First-principles data

According to PBEsol+D3(BJ), BeCu2SnTe4 (beryllium copper tin telluride) (I-4) (remark: doubtful: the gap is so narrow that the bands may be crossed or inverted) has a calculated direct band gap of 0.250 eV.